DFT results

formula, case, theory, calculated largest spacing between adjacent energy levels near the Fermi level [eV], calculated electronic gap between occupied and empty levels [eV]
ZrS₃, two-dimensional crystal, DFT (LDA), 0.901, 0.901